Calculated properties

tetragonal Pd$_5$CdS (palladium cadmium sulfide) (P4/mmm, no. 123) by DFT (r2SCAN) -> imaginary part of the interband dielectric function averaged over 800–2500 nm 45.8, average C$_{abs}$/V of a small sphere in water (λ = 700–1350 nm) 3.3 μm² per μm³, average C$_{abs}$/V of a small sphere in water (λ = 400–700 nm) 17.4 μm² per μm³
trigonal Sc-Cu-Ga compound ScCu$_3$Ga$_2$ (P$\bar{3}$m1, no. 164) by DFT (r2SCAN) -> imaginary part of the interband dielectric function averaged over 800–2500 nm 44.8, average C$_{abs}$/V of a small sphere in water (λ = 700–1350 nm) 3.9 μm² per μm³, average C$_{abs}$/V of a small sphere in water (λ = 400–700 nm) 23.2 μm² per μm³